Computed values

(101) face of α-cristobalite (SiO₂) bearing 4.9 single silanols (≡Si–OH) per square nanometre, reaction Mg-O-H* + AlMe3 → Mg-O-AlMe2* + CH4 (next cycle's ligand exchange; following O-H* + MgCp2 → O-Mg(C5H5)* + CpH and then O-Mg(C5H5)* + H2O → O-Mg(OH)* + CpH; the grafted Mg is bonded to two O and one OH of the surface), simulation box cross-sectional area: 1.63 nm2 by HSE06-D3(BJ)//r2SCAN+rVV10 (remark: the reference surface relaxed to a lower form; the starting fragment isn't quite the equation's; the surface rearranged as it relaxed) => E_LUMO − E_vac of the slab after reaction, with any gaseous byproduct removed -1.38 eV